Calculated properties

crystal, symmetry, system, theory, remark, result
aqueous-phase ligand exchange [Ga(C3H2O4)(H2O)4]⁺ + C3H2O4²⁻ → [Ga(C3H2O4)2(H2O)2]⁻ + 2 H2O, -, "ligand, in any protonation state: malonate", PBE0-D3(BJ)/SMD//B3LYP-D4 with no outer waters, the same calculation in ωB97M-V/SMD missed its lab check; the method's mean absolute error on like measurements is 8.8 log units, binding constant expressed as log10 K at 25 °C 20.3
amorphous InGaZnO4, -, "O atom (bonded to 2 In and 2 Zn; 3.60 Å from the defect) at interstitial H (charge -1; as a hydroxyl; nearest metals Ga at 2.7 Å, In at 2.8 Å, In at 2.8 Å, Zn at 2.9 Å and In at 2.9 Å)", r2SCAN, "such values missed their lab check; a learned potential made the glass; it may ionize in a larger cell; metals trap two of the electrons, and in HSE06 such forms are almost never as stable as charge +1", oxygen-17 quadrupolar coupling C_Q 2.19 MHz; quadrupole asymmetry parameter η 0.25
the gas-phase dissociative electron attachment e⁻ + AlCpH2 → AlCpH + H⁻, -, -, ωB97M-V//ωB97X-D3(BJ), not checked against measurements, minimum energy thermochemically required for the reaction at 0 K 2.64 eV
diamond cubic Si, Fd-3m, "N on Si's site, neutral, 1 unpaired electron, N relaxed off the site", r²SCAN + T-matrix and Boltzmann transport, this method missed its lab check; leaves out scattering by the defect's spin or reorientation, "κL at 300 K with 1 × 10¹⁷ defects/cm³ 165 W/m-K; lattice thermal conductivity κL (300 K, 1e18 defects/cm³) 162 W/m-K; lattice thermal conductivity at 300 K for a defect concentration of 1 × 10¹⁹ cm⁻³ 145 W/m-K; 300 K lattice thermal conductivity at a defect density of 1E20 cm-3 88.7 W/m-K; κL at 300 K with 1 × 10²¹ defects/cm³ 35.4 W/m-K"
"H2S adsorbed on germanium (100)-(2×1) with one SH and one H on every dimer, the SH groups lined up on the same side of the row", -, associative (non-dissociative) adsorption at 0.78 nm⁻², r²SCAN+rVV10, -, net Bader charge of the adsorbate -0.02 e; adsorption-induced vacuum level shift 0.09 eV
OH-terminated amorphous HfO2 (6.7 OH nm⁻²), -, "reaction O-H* + Hf(NMe2)4 → O-Hf(NMe2)3* + HNMe2 (Hf(NMe2)4 = tetrakis(dimethylamido)hafnium) at a full inhibitor layer of trimethoxy(propyl)silane (bound by Si(nPr)(OMe)3 + H* → SiC5H13O2* + CH4O; 2.5 per nm²), less one molecule per cell,, 1.19 nm² surface unit cell, gas-phase pressure of 10 Pa", transition-state theory on optB88-vdW//r²SCAN+rVV10, "not checked against measurements; from a constrained structure, not a true saddle; one patch of a glass that a learned potential made; the top may be a constrained point on the way into the layer; with estimated vibrations", "Arrhenius activation energy Ea with the adsorbed state as initial state, T = 250 °C 0.76 eV; log10 of the first-order rate constant for reaction of the adsorbed species, in s⁻¹, at 250 °C 0.2; log10 of the reverse rate constant in s⁻¹ at 250 °C 7.3; log10 of the fraction of impinging molecules that react at 250 °C -8.5"
dititanium nitride, No. 136, "Ta dissolved, rich limits from the elemental reference phases or the onset of spontaneous vacancy formation, neglecting secondary compound phases", r2SCAN, this method missed its lab check, "activation energy for Ti-vacancy-mediated diffusion at equilibrium under Ti-rich conditions, referenced to the most stable site 6.85 eV; activation energy for Ti-vacancy-mediated diffusion at equilibrium under N-rich conditions, referenced to the most stable site 4.65 eV"
nickel monoaluminide, No. 221, "antisite mixing between the sublattices, degree of long-range order η = 0.51, 1 for perfect order, 0 for a random alloy", r²SCAN on PBEsol geometries, "a cell changed shape, which a film might not allow", approximate relative contribution of nickel to the PDOS at EF 92 %; approximate relative contribution of aluminum to the PDOS at EF 8 %
2H-aluminium nitride, -, "Ag-for-Al substitution, lowest-energy configuration for each charge state", HSE06, not checked against measurements, (−1/−2) double acceptor level above the valence band 2.46 eV; pressure coefficient of ε(-1/-2) − EV 11 meV/GPa; rate of change with pressure of EC − ET for the (-1/-2) level 33 meV/GPa
Al1 Zr1, No. 63, native Al interstitial, r²SCAN + dilute-defect thermodynamics, not checked against measurements, effective defect formation energy in the stoichiometric compound at low temperature 2.73 eV
gas-phase dissociation FeCp(SiH3)(CO)2⁻ → FeCp(CO)2⁻ + SiH3, -, -, ωB97M-V//ωB97X-D3(BJ), not checked against measurements, D(0 K) 1.97 eV
electron-impact fragmentation of SiOFBr gas into the cation SiOF⁺ and the atomic anion Br⁻, -, -, PBE0-D3(BJ)//ωB97X-D3(BJ), not checked against measurements, minimum energy thermochemically required for the reaction at 0 K 10.61 eV
dissociative electron attachment to gas-phase AsS2 yielding AsS⁻ + S, -, -, B2GP-PLYP-D3(BJ)//ωB97X-D3(BJ), not checked against measurements, minimum energy thermochemically required for the reaction at 0 K 1.01 eV
Si-Ge bond breaking by F⁻(aq) in SiGe modeled as a SiH(SiH3)2-GeH3 cluster, -, "3 extra explicit H2O, [etchant] = 1 M, direct, adduct-free alternative to the lowest pathway found", ωB97M-V/C-PCM//B3LYP-D4, this method missed its lab check; ωB97M-V's barriers for Ge and SiGe are far above those from measured etch rates, "overall free-energy barrier ΔG‡ (25 °C, largest climb from the reactants or any earlier minimum) 86.0 kJ/mol"
beta-Ga2O3, C2/m, "C on O's site next to C on O's site, charge -1, spin 1/2, on the O site with 3 Ga at a mean 1.87 Å and the O site with 3 Ga at a mean 1.87 Å, about C2h symmetry, nucleus: Ga with 3 O at 1.85 to 1.87 Å and 1 C at 1.99 Å, 1.99 Å from the atom with the most spin, mean of 4 alike", HSE06, the isotropic part lacks core polarization, smallest-magnitude principal value of the ⁶⁹Ga hyperfine tensor 503 MHz; gallium-69 hyperfine parameter along the principal axis of second-strongest coupling 504 MHz; ⁶⁹Ga principal hyperfine coupling constant (largest in magnitude) 591 MHz
β-Si3N4(0001) with mixed NH2 (6.0 per nm²) and NH (6.0 per nm²) termination, -, "reaction N-MoF5* + N2H4 → N-MoF4(NHNH2)* + HF (co-reactant's ligand exchange; following N-H* + MoF6 → N-MoF5* + HF; the grafted Mo is bonded to one N of the surface; one surface proton has also moved), 1.50 nm² surface cell", r²SCAN+rVV10, the saddle covers only a later part of the step, "ZPE contribution to the surface reaction barrier Ea, referenced to the adsorbed reactant -0.14 eV; zero-point vibrational energy (ZPVE) correction to the TS energy, relative to the separated reactants -0.01 eV"
substitution of H2O in [Ni(H2O)6]²⁺ by Cl⁻ to give [NiCl(H2O)5]⁺ in water, -, -, ωB97M-V/C-PCM//B3LYP-D4 with no outer waters, the same calculation in ωB97M-V/SMD missed its lab check, binding constant expressed as log10 K at 25 °C 8.3
tantalum mononitride, No. 225, "under uniaxial tension along [100], all other stress components relaxed", r2SCAN, "in r2SCAN the structure is unstable, or nearly so, even before it's strained", interatomic distance of the most elongated Ta-N neighbor pair at 0% strain in tension 2.198 angstrom; interatomic distance of the most elongated Ta-N neighbor pair at 1% strain in tension 2.220 angstrom; interatomic distance of the most elongated Ta-N neighbor pair at 2.5% strain in tension 2.253 angstrom; interatomic distance of the most elongated Ta-N neighbor pair at 5% strain in tension 2.308 angstrom; interatomic distance of the most elongated Ta-N neighbor pair at 7.5% strain in tension 2.363 angstrom; interatomic distance of the most elongated Ta-N neighbor pair at 10% strain in tension 2.418 angstrom
aqueous-phase Si(OH)3-OCH3, -, "initial state, bond at the dash not yet attacked", ωB97M-V/SMD//B3LYP-D4, -, "Wiberg bond order between the central Si and the leaving O 0.73; net atomic charge of the silicon centre from intrinsic atomic orbitals 1.97 e; leaving-oxygen IAO charge -0.78 e; HOMO energy -10.908 eV; LUMO energy level (E_LUMO, potentially a diffuse state) 0.678 eV"
a free-standing (100) film of 8 cation layers cut from tetragonal (P42/nmc) ZrO2, -, "indexed on a 3.6 × 3.6 × 5.2 Å cell, with 1 H2O taken up on each face per 37 Å² cell", LDA on r²SCAN+rVV10 geometries, not checked against measurements; it may have no barrier to the lower form; sensitive to the arrangement of H; only metastable, absolute vacuum-level difference between the two surfaces 0.01 eV
amorphous InZnO_x (In/Zn = 1/5), -, "Zn atom (neighbours O at 1.93, 1.94, 1.95 and 2.09 Å; nearest metal Zn at 2.68 Å; 3.91 Å from the defect) at interstitial H (charge +1; as a hydroxyl; nearest metals Zn at 2.4 Å, Zn at 2.5 Å, Zn at 2.6 Å, Zn at 2.6 Å and Zn at 2.7 Å)", HSE06 on r²SCAN geometries, such values missed their lab check; a learned potential made the glass; includes a lasting rearrangement of the glass, C_Q (e²qQ/h) of ⁶⁷Zn 17.2 MHz; quadrupole asymmetry parameter η 0.44
gaseous CH2NHMe, -, name: methylaminomethyl radical, ωB97X-D3(BJ), -, Hirshfeld group charge of CH2 -0.06 e; Hirshfeld group charge of NH -0.03 e; Hirshfeld group charge of CH3 0.08 e; integrated spin density on the CH2 fragment (Hirshfeld partitioning) 0.71; integrated spin density on the NH fragment (Hirshfeld partitioning) 0.24; integrated spin density on the CH3 fragment (Hirshfeld partitioning) 0.05
"bare CoSi2(111), ending in a Si-Co-Si trilayer", -, "C atom (bonded to 3 H and C; one of 2 alike) of intact adsorbed SiH3(NEt2), coverage 0.91 per nm²", RPBE ΔSCF on r²SCAN+rVV10 geometries, "not checked against measurements; at best metastable, as a reacted form is lower", "core-level C 1s binding-energy shift (relative to C bonded to 3 H and C in gaseous SiH3(NEt2), after adding the adsorbate-free surface's work function) -0.51 eV"
Al3Li, Pm-3m, Al on Li's site, r2SCAN, -, point-defect relaxation volume from a 108-site supercell calculation 0.8 Å³; net atomic charge of antisite Al from Bader analysis 0.16 e
"Si3H8(a) → SiH3SiH2(a) + SiH3(a), CoSi(100), Co/Si termination", -, -, harmonic transition-state theory on RPBE//rev-vdW-DF2, an adsorbate has partly split; it probably has a faster way to split, "log10(k1/s⁻¹), forward step, T = 200 °C 8.1; log10(k1/s⁻¹), forward step, T = 300 °C 8.9; log10(k1/s⁻¹), forward step, T = 400 °C 9.5"
displacement of H2O from [Fe(H2O)6]³⁺ by NH2OH to form [Fe(NH2OH)(H2O)5]³⁺ in aqueous solution, -, "ligand, in any protonation state: hydroxylamine", ωB97M-V/SMD//B3LYP-D4 with no outer waters, this method missed its lab check; the method's mean absolute error on like measurements is 8.1 log units, binding constant expressed as log10 K at 25 °C 7.6; ΔrG⦵(25 °C) -43.6 kJ/mol
W(110) (clean surface), -, "reaction Mo(cht)(CO)3 → C10H7MoO3* + H* (by C-H scission; Mo(cht)(CO)3 = tricarbonyl(cycloheptatriene)molybdenum), 1.13 nm² supercell", rev-vdW-DF2//r²SCAN+rVV10, r2SCAN+rVV10 missed its lab check on barriers; the adsorbed molecule has a nearly broken bond, transition-state energy relative to the adsorbed state 0.50 eV
splitting of molecularly adsorbed Si2 into 2 Si adatoms on Al/Rh-terminated RhAl(110), -, -, optB88-vdW//rev-vdW-DF2, not checked against measurements; an adsorbate's atoms are at most weakly bonded to each other, "surface reaction energy ΔE, each adsorbate in its own cell -0.10 eV"
S adatom on a freestanding 1T-phase ZrS2 monolayer, -, -, dielectric-dependent range-separated hybrid r²SCAN, one charge is never the lowest in HSE06 (negative U); such values missed their lab check, (0/−1) acceptor level above the valence band 2.82 eV; (0/−1) acceptor level below the conduction band 0.03 eV; charge-state transition energy E(0/-1) on the absolute vacuum scale -4.68 eV; (−1/−2) double acceptor level above the valence band 1.78 eV; (−1/−2) double acceptor level below the conduction band 1.08 eV; charge-state transition energy E(-1/-2) on the absolute vacuum scale -5.73 eV
the gas-phase dissociative ionization e⁻ + Ru(allyl)Br(CO) → RuBr(CO) + allyl⁺ + 2 e⁻, -, -, ωB97M-V//ωB97X-D3(BJ), not checked against measurements; a ground state's spin is unsure, minimum energy thermochemically required for the reaction at 0 K 11.17 eV
face-centered cubic platinum, -, "Pt vacancy hopping, path: a nearest-neighbour hop", PBEsol, -, migration energy barrier 1.38 eV
amorphous InZnO_x (In/Zn = 5/1), -, "O atom (bonded to 4 In; 3.09 Å from the defect) at an O vacancy (charge 0; the missing O was bonded to 3 In and 1 Zn; nearest metals In at 1.8 Å, Zn at 2.4 Å, In at 2.6 Å, In at 2.7 Å and In at 3.0 Å)", LAK on r²SCAN geometries, such values missed their lab check; a learned potential made the glass; it may ionize in a larger cell, oxygen-17 quadrupolar coupling C_Q 2.31 MHz